We ran r2SCAN+U on orthorhombic lithium nickel vanadate (Imma) and found that its anodic limit vs. Li is 4.01 V, its reduction potential vs. Li is 2.57 V, its specific capacity for lithium removal in the first oxidation step is 148 mAh/g and its first-step Li uptake capacity is 106 mAh/g.
We ran r2SCAN on monoclinic Li₃AlTeO₆ (C2) (remark: the crystal is unstable) and found that its anodic limit vs. Li is 3.48 V and its reduction potential vs. Li is 3.12 V.